First-principles data

Cd5S3Te2 (I-4m2), -1.5% uniaxial strain along [001]
functional: optB88-vdW
energy relative to the unstrained cell: 0.420 meV/atom
uniaxial stress, positive in tension: -0.284 GPa

Ba2ZnSeO6 (Fm-3m)
functional: HSE06
remark: without LO-TO splitting
highest zone-center phonon frequency: 691 cm-1

SrCaPt2Mg (Imm2)
functional: HISS+SOC
volume: 23 Å³/atom

CdAlB4 (Immm, orthorhombic)
functional: r2SCAN
density of states within about 0.2 eV of the Fermi level: 0.135 states/eV per atom
Drude plasma energy (mean over directions): 7.386 eV
resistivity times mean free path, ρλ (mean over directions): 11.61 10⁻¹⁶ Ω m²

Mo2IrAl9 (P312, trigonal)
functional: PET-MAD-S 1.6 (machine-learned potential)
volume: 15 Å³/atom

RbMgSbI6 (P312, trigonal), at a pressure of 4 GPa
functional: optB86b-vdW
calculated smallest direct gap: 2.258 eV

Hg2SiGePAs3 (P1)
functional: PBE0
calculated smallest direct gap: 0.967 eV

YZrNi4Ga2 (P-6m2, hexagonal)
functional: r²SCAN+rVV10
formation energy: -0.6 eV/atom